At the GGA-PBEsol level, W2InSi3 [P4mm] shows an ab-plane ρ × λ of 14.72 10⁻¹⁶ Ω m², a ρλ product along [001] of 271.3 10⁻¹⁶ Ω m², an isotropic Poisson ratio (VRH) of 0.220, a longitudinal wave speed cL in a polycrystal of 5.767 km s⁻¹, a transverse elastic wave velocity in the polycrystal of 3.454 km s⁻¹ and a θD from the mean sound velocity of 462.1 K. According to GGA-PBEsol, LiYAuIn [F-43m] has a lowest Γ-point phonon frequency excluding acoustic modes (imaginary reported as negative) of 116.6 cm-1.